crystal; system; method; remark; result
a-GaZnO (Ga:Zn = 1:5); "Zn atom (with a share of the trapped electrons; neighbours O at 1.89, 1.97 and 2.18 Å; nearest metal Zn at 2.40 Å; 2.2 Å from the defect) at an O vacancy holding one H (charge -1; as H on metal; the missing O was bonded to 1 Ga and 3 Zn; nearest metals Zn at 1.6 Å, Zn at 2.2 Å, Zn at 2.2 Å, Ga at 2.3 Å and Zn at 3.3 Å)"; r²SCAN; "such values missed their lab check; a learned potential made the glass; it may ionize in a larger cell; metals trap two of the electrons, and in HSE06 such forms are almost never as stable as charge +1"; "electric quadrupole interaction constant C_Q(⁶⁷Zn) 32.3 MHz; asymmetry parameter η of the electric field gradient tensor 0.58"
amorphous In-Zn oxide (In:Zn = 1:2); "Zn atom (bonded to 4 O; 3.67 Å from the defect) at an O vacancy holding one H (charge +1; as H on metal; the missing O was bonded to 4 Zn; nearest metals Zn at 1.8 Å, Zn at 1.8 Å, Zn at 2.0 Å, Zn at 2.4 Å and Zn at 3.1 Å)"; r²SCAN; "such values missed their lab check; a learned potential made the glass"; "electric quadrupole interaction constant C_Q(⁶⁷Zn) -12.4 MHz; asymmetry parameter η of the electric field gradient tensor 0.84"
a-GaZnO (Ga:Zn = 1:1); Zn atom (bonded to 4 O at 1.91 to 2.05 Å), quenched structure 3, no defects; HSE06 on r2SCAN geometries; "such values missed their lab check; a learned potential made the glass"; electric quadrupole interaction constant C_Q(⁶⁷Zn) -25.3 MHz
a-GaZnO (Ga:Zn = 1:2); "Zn atom (bonded to 4 O; 3.91 Å from the defect) at interstitial H (charge -1; as H on metal; nearest metals Zn at 1.6 Å, Zn at 1.7 Å, Zn at 2.0 Å, Zn at 2.7 Å and Zn at 3.4 Å)"; r²SCAN; "such values missed their lab check; a learned potential made the glass; usually not the lowest form at this charge"; "electric quadrupole interaction constant C_Q(⁶⁷Zn) -18.2 MHz; asymmetry parameter η of the electric field gradient tensor 0.84"
amorphous In-Ga-Zn oxide (In:Ga:Zn = 1:1:2); "Zn atom (neighbours O at 1.92, 1.96, 2.06 and 2.09 Å; nearest metal Zn at 2.95 Å; 2.49 Å from the defect) at interstitial H (charge +1; as a hydroxyl; nearest metals Zn at 2.4 Å, Zn at 2.4 Å, Zn at 2.5 Å, In at 2.7 Å and Zn at 2.8 Å)"; LAK on r2SCAN geometries; "such values missed their lab check; a learned potential made the glass; includes a lasting rearrangement of the glass"; "electric quadrupole interaction constant C_Q(⁶⁷Zn) -21.4 MHz; asymmetry parameter η of the electric field gradient tensor 0.70"
a-InZnO (In:Zn = 1:3); "Zn atom (bonded to 4 O; 2.95 Å from the defect) at an O vacancy with one H 3.7 Å away (charge -1; as H on metal; the missing O was bonded to 4 Zn; the metals nearest to the vacant site are Zn at 1.3 Å, Zn at 1.7 Å, Zn at 1.7 Å, Zn at 2.8 Å and In at 3.3 Å)"; r²SCAN; "such values missed their lab check; a learned potential made the glass; it may ionize in a larger cell; metals trap two of the electrons, and in HSE06 such forms are almost never as stable as charge +1; includes a lasting rearrangement of the glass; the sign means little, as η is near 1"; "electric quadrupole interaction constant C_Q(⁶⁷Zn) -10.1 MHz; asymmetry parameter η of the electric field gradient tensor 0.90"
a-InZnO (In:Zn = 1:5); "Zn atom (bonded to 5 O; to 4 O without the defect; 2.70 Å from the defect) at interstitial H (charge -1; as a hydroxyl; nearest metals Zn at 2.4 Å, Zn at 2.4 Å, Zn at 2.7 Å, Zn at 2.7 Å and Zn at 3.0 Å)"; HSE06 on r2SCAN geometries; "such values missed their lab check; a learned potential made the glass; it may ionize in a larger cell; metals trap two of the electrons, and in HSE06 such forms are almost never as stable as charge +1; includes a lasting rearrangement of the glass; the sign means little, as η is near 1"; electric quadrupole interaction constant C_Q(⁶⁷Zn) 20.8 MHz
amorphous In-Ga-Zn-O (In:Ga:Zn = 3:2:1); Zn atom (bonded to 4 O at 1.93 to 2.11 Å), quenched structure 3, no defects; r²SCAN; "such values missed their lab check; a learned potential made the glass"; "electric quadrupole interaction constant C_Q(⁶⁷Zn) 20.8 MHz; asymmetry parameter η of the electric field gradient tensor 0.38"
a-GaZnO (Ga:Zn = 2:1); Zn atom (bonded to 6 O at 1.98 to 2.47 Å), quenched structure 3, no defects; r²SCAN; "such values missed their lab check; a learned potential made the glass"; "electric quadrupole interaction constant C_Q(⁶⁷Zn) 19.4 MHz; asymmetry parameter η of the electric field gradient tensor 0.62"
a-InZnO (In:Zn = 1:1); "Zn atom (bonded to 4 O; to 5 O without the defect; 2.32 Å from the defect) at an O vacancy holding one H (charge +1; as H on metal; the missing O was bonded to 1 In and 3 Zn; nearest metals Zn at 2.0 Å, In at 2.2 Å, Zn at 2.3 Å, In at 3.0 Å and Zn at 3.1 Å)"; LAK on r2SCAN geometries; "such values missed their lab check; a learned potential made the glass; includes a lasting rearrangement of the glass"; electric quadrupole interaction constant C_Q(⁶⁷Zn) 26.4 MHz
amorphous In-Ga-Zn-O (In:Ga:Zn = 1:3:6); "Zn atom (bonded to 4 O; 2.03 Å from the defect) at an O vacancy (charge +2; the missing O was bonded to 1 Ga and 3 Zn; nearest metals Zn at 2.0 Å, Zn at 2.1 Å, Zn at 2.1 Å, Ga at 2.5 Å and Zn at 3.2 Å)"; r²SCAN; "such values missed their lab check; a learned potential made the glass"; "electric quadrupole interaction constant C_Q(⁶⁷Zn) 20.2 MHz; asymmetry parameter η of the electric field gradient tensor 0.32"
amorphous In-Ga-Zn-O (In:Ga:Zn = 5:1:6); Zn atom (bonded to 4 O at 1.96 to 2.06 Å), quenched structure 6, no defects; r²SCAN; "such values missed their lab check; a learned potential made the glass"; "electric quadrupole interaction constant C_Q(⁶⁷Zn) 20.6 MHz; asymmetry parameter η of the electric field gradient tensor 0.32"
amorphous In-Ga-Zn oxide (In:Ga:Zn = 2:1:3); "Zn atom (bonded to 4 O; 3.85 Å from the defect) at interstitial H (charge -1; as H on metal; nearest metals Ga at 1.6 Å, In at 2.1 Å, In at 2.9 Å, Zn at 3.4 Å and Ga at 3.7 Å)"; LAK on r2SCAN geometries; "such values missed their lab check; a learned potential made the glass; usually not the lowest form at this charge; includes a lasting rearrangement of the glass"; electric quadrupole interaction constant C_Q(⁶⁷Zn) 21.7 MHz